{"compound": "rhombohedral Ta6Mo", "space_group": "R-3m", "method": "vdW-DF3-opt2", "density of states N(E) averaged over approximately E_F ± 0.4 eV [states/eV per atom]": 1.195}
{"compound": "hexagonal Ti4C3Bi", "space_group": "P6_3/mmc", "system": "As substituting for Bi, 25% As substitution", "method": "r2SCAN+SOC", "density of states N(E) averaged over approximately E_F ± 0.4 eV [states/eV per atom]": 0.429}